First-principles data

Task: estimate the optB86b-vdW result for the lutetium tantalum oxide LuTaO₄ in Cmcm, #63 (remark: doubtful).
Answer: directional harmonic mean hole mass ⟨1/mh*⟩⁻¹ 2.343 m₀

Task: estimate the r2SCAN+rVV10 result for I₆Si₂V in C2/m, #12.
Answer: directional harmonic mean hole mass ⟨1/mh*⟩⁻¹ 1.330 m₀ and maximum site-projected spin moment 2.772 μB

Task: estimate the r2SCAN result for the magnesium mercury zinc selenide Mg₃Hg₂ZnSe₆ in P3m1, #156.
Answer: directional harmonic mean hole mass ⟨1/mh*⟩⁻¹ 0.238 m₀

Task: estimate the r2SCAN result for ClLuTe in P4/nmm, #129.
Answer: directional harmonic mean hole mass ⟨1/mh*⟩⁻¹ 0.353 m₀, VRH shear modulus G 32.67 GPa, E_Hill 84.83 GPa, C11 99.95 GPa and C12 64.92 GPa

Q: What does r2SCAN give for the scandium tungsten nitride Sc₂WN₄ in Fddd, #70?
A: The directional harmonic mean hole mass ⟨1/mh*⟩⁻¹ is 0.953 m₀.

Q: What does r2SCAN give for Al₄CS₄ in Cmc2₁, #36?
A: The directional harmonic mean hole mass ⟨1/mh*⟩⁻¹ is 0.848 m₀ and the frequency of the highest optical mode at Γ in the computed cell is 737.7 cm⁻¹.

Task: estimate the MS1 result for Au₃NbSSe₂Te in Cm, #8.
Answer: directional harmonic mean hole mass ⟨1/mh*⟩⁻¹ 0.390 m₀ and enthalpy of mixing ΔH_mix from the R3m end members Au₃NbSe₃Te and Au₃NbS₃Te -0.712 meV/atom

Q: What does TASK give for BaGaOP in P3m1, #156?
A: The directional harmonic mean hole mass ⟨1/mh*⟩⁻¹ is 0.277 m₀.